Computed values

- the reaction H2O* → OH* + H* on Ru(10-15) precovered with 1.8 (EtCp) per nm², 1.69 nm² cell: rev-vdW-DF2 oxygen-hydrogen distance in the activated complex (bond being broken) 1.37 Å, magnitude of the TS imaginary frequency with the slab atoms held fixed 1062 cm-1, total net Bader charge of the adsorbed species in the TS geometry -0.35 e, zero-point energy correction to the forward activation energy -0.18 eV
- clean anatase TiO2(101), surface O atom (bonded to 2 Ti, and to B of the adsorbate; level with the adsorbate-free surface's top heavy atom) beside intact adsorbed BF3, at a coverage of 0.86/nm²: r²SCAN on r²SCAN+rVV10 geometries initial-state Bader charge of O (no core hole) -1.32 e, atoms-in-molecules (AIM) charge on O with the core vacancy present and its charge counted -0.82 e
- non-crystalline In–Ga–Zn oxide with [In]:[Ga]:[Zn] = 5:1:3, O atom (of a hydroxyl; neighbours Ga at 1.97 Å (which has 4 O), In at 2.16 Å (5 O), Zn at 2.35 Å (5 O); H at 0.994 Å; 0.99 Å from the defect) at interstitial H (charge +1; as a hydroxyl; nearest metals Ga at 2.3 Å, In at 2.5 Å, Ga at 2.8 Å, In at 2.9 Å and Zn at 3.0 Å), 1 eV broadening applied, energy calibrant: measured ZnO peak: r²SCAN with a full core hole (remark: such values missed their lab check; a learned potential made the glass; includes a lasting rearrangement of the glass) leading-edge position of the O K-edge XAS at σ_abs = 0.25 Mb 533.79 eV, centroid energy of the O K-edge absorption spectrum between 528 and 548 eV 539.37 eV, position of the 1st of 2 absorption peaks at the O K edge 536.9 eV, absorption peak position E_peak at the O K edge (peak 2 of 2) 539.6 eV
- Ca adatom on free-standing 1L 1H-WS2 with a WS6 nanopore (one W and all six S bonded to it absent), adsorption site, 74-atom periodic sheet: r²SCAN+rVV10 HOMO energy relative to the vacuum level on the atom's side -5.30 eV, LUMO level, with the atom-side vacuum level as zero -5.07 eV
- 4H-SiC (P63mc), Ag on Si's site, 4H polytype, charge +1, spin 1, on the hexagonal site of Si, about C1 symmetry, nucleus: C with 4 Si at 1.87 to 1.89 Å, 2.9 Å from the atom with the most spin: PBEsol on HSE06 geometries isotropic ¹³C hyperfine coupling constant 6.17 MHz, ¹³C anisotropic hyperfine parameter b (A∥ = a + 2b) 2.49 MHz, spin density integrated over the atom's Voronoi cell 0.045 electrons
- non-crystalline In–Ga–Zn oxide with [In]:[Ga]:[Zn] = 2:1:1, Ga atom (bonded to 4 O; 3.10 Å from the defect) at an O vacancy with one H 2.9 Å away (charge -1; as H on metal; the missing O was bonded to 2 In, 1 Ga and 1 Zn; the metals nearest to the vacant site are Ga at 1.6 Å, In at 1.9 Å, Zn at 2.3 Å, In at 2.3 Å and Zn at 3.0 Å): HSE06 on r²SCAN geometries (remark: such values missed their lab check; a learned potential made the glass; it may ionize in a larger cell; metals trap two of the electrons, and in HSE06 such forms are almost never as stable as charge +1) nuclear quadrupole coupling constant C_Q of ⁷¹Ga 13.7 MHz
- cation-codoped polar orthorhombic HfO2 containing Ca (3.12% of cation sites) and W (3.12% of cation sites), stress-free, Hf30CaWO64 SQS supercell, one configuration: r²SCAN εr^S (static, mean) 22.6, long-axis (a) static dielectric constant, strain-clamped 19.9, constant-strain static dielectric constant, b-axis component 24.5, εc at fixed strain (static, polar axis) 23.3
- a bilayer of ZrSSe (Se-Zr-S from the bottom) on ZrSSe (S-Zr-Se from the bottom) sliding from AbC AcB to AbC BaC stacking, sites lettered from the bottom, anions in capitals: rev-vdW-DF2 (remark: not checked against measurements; sensitive to the choice of valence shells) interlayer adhesion energy 19.02 meV Å⁻², activation energy for interlayer sliding 14.00 meV per unit cell, areal sliding energy barrier 1.173 meV Å⁻², maximum interlayer shear stress 276 MPa
- V_O near the a-HfO2/a-In2O3 interface, interface 1, depth 1.0 Å into a-HfO2, CN(Hf) = 3, CN(In) = 1, Fermi energy at the a-In2O3 VBM, molecular O2 as reference: HSE (remark: one site in one model; not checked against measurements) formation energy of the defect with charge q = 0 4.89 eV
- amorphous In-Ga mixed oxide with a molar In-to-Ga ratio of 2:1, In atom (bonded to 5 O; to 6 O without the defect; 3.92 Å from the defect) at an O vacancy holding two H (charge +2; as one H on metal and a hydroxyl; the missing O was bonded to 1 In and 2 Ga; nearest metals Ga at 1.8 Å, Ga at 2.0 Å, In at 2.6 Å, In at 3.3 Å and In at 3.3 Å): HSE06 on r²SCAN geometries (remark: such values missed their lab check, which had only other elements; a learned potential made the glass; includes a lasting rearrangement of the glass; the sign means little, as η is near 1) ¹¹⁵In NMR quadrupolar coupling parameter C_Q 100 MHz
- Ti-terminated TiN(111) slab, bare, etch step ClF3(g) → Cl (on 3 Ti) + 3 F (each on 3 Ti) (ClF3 breaking its Cl-F bond), simulation cell with a 0.93 nm² cross-section parallel to the surface: rev-vdW-DF2//r²SCAN+rVV10 (remark: not checked against measurements; its electronic state is in doubt; r2SCAN+rVV10's magnetism here may be an artefact) reaction energy from the separated reactants to the product -17.38 eV
- amorphous SiCN:H dielectric whose H atomic fraction is 21% (represented by Si46N32C26H28), reaction Si-H + HBr → Si-Br + H2 of one molecule with one Si-H bond, r(Si–H) = 1.49 Å, one bond chosen for a low product energy, attacked SiH_1N_2C_1, leaving HSi_1: r²SCAN on r²SCAN+rVV10 geometries (remark: barely checked against measurements; the glass is a bond-switching model; this glass's gap and easiest reactions may be those of defects; probably about 0.2 eV too low, to judge by coupled cluster on molecules) TS energy (relative to the isolated molecule and bare glass) 1.43 eV, activation energy Ea from the lowest-energy pre-reaction state at the bond 1.17 eV
- Al(CH3CH(CH2)CH3)2/NiAl(100) (Al-terminated): r²SCAN+rVV10//rev-vdW-DF2 (remark: the same calculation in rev-vdW-DF2 missed its lab check; some starts fell apart, so it may be short-lived) ΔEf (vs. Al(s), CH4(g), H2(g)) 4.12 eV
- TiCpCl3 adsorbed on Al-terminated Al3Ti(110) precovered with 17.1 H per nm², 1.4 nm² of surface per periodic cell: r²SCAN+rVV10//rev-vdW-DF2 (remark: the same calculation in rev-vdW-DF2 missed its lab check on clean surfaces; the layer rearranges into a higher form than its reference, and a lower one may exist; the search may have missed a lower arrangement of the layer) adsorption energy E_ads (negative = bound) -1.51 eV
- Si-H bond cleavage of cluster Si(CH3)3-H (H-rich SiC or SiCO model) by OH⁻(aq), associative pathway, 3 additional explicit waters, etchant concentration 1 mol/L: LC-ωPBE-D3(BJ)/SMD//B3LYP-D4 (remark: this method missed its lab check; the change with temperature is unreliable) log₁₀(k_TST/s⁻¹) per bond (80 °C, [etchant] = 1 M) -1.3
- pyridine adsorbed on Ge(100)-(2×1), with one SH and one H on each dimer, and every SH on the same side of the row, coverage 0.78 per nm², intact: RPBE-D3//r²SCAN+rVV10 (remark: not checked against measurements; at best metastable, as a reacted form is lower in r2SCAN+rVV10) adsorption energy (negative if bound) -0.56 eV